According to transition-state theory on ωB97M-V//r²SCAN+rVV10, the reaction OH* + phenol → OPh* + H2O on amorphous Al<sub>2</sub>O<sub>3</sub> with 7.2 OH/nm² (cell footprint 1.11 nm², gas pressure set to 10 Pa) (remark: r2SCAN+rVV10 missed its lab check on sticking probabilities; includes a surface proton's move; one patch of a glass that a learned potential made; the slab has a lower form) has an activation energy for reaction out of the adsorbed state from the Arrhenius equation at 250 °C of 0.79 eV and a log10(k/s⁻¹) from the adsorbed state at 250 °C of 5.0.